r²SCAN+rVV10 gives niobium oxynitride (NbON) in Pbca a shear modulus of 130 GPa and a Young's modulus of 339 GPa.
r2SCAN predicts that alpha-La2O6W has a shear modulus of 49 GPa and a Young's modulus of 131 GPa.